With DFT (LDA), we obtain for ordered In₀.₄Al₀.₆As (No. 160) (+1% (0001) biaxial strain) a calculated smallest direct gap of 0.507 eV. Calculations on Co₄Pd (No. 63) (uniaxial strain ∥ [100]: +3%) with DFT-PBE yield a density of states within about 0.2 eV of the Fermi level of 0.915 states/eV per atom, a spin polarisation near the Fermi level of -66.44 %, a largest spin moment on one atom of 1.900 μB, an energy relative to the unstrained cell of 5.218 meV/atom and a uniaxial stress, positive in tension of 4.313 GPa. With MACE-MPA-0 (machine-learned potential), we obtain for Li₇Mn₄RhO₁₂ (No. 5) a lowest optical phonon at the zone centre (negative if imaginary) of 72.77 cm⁻¹. With DFT-PBE, we obtain for MnCo₄Ni₁₁Al₄ (No. 123) a largest spin moment on one atom of 3.090 μB.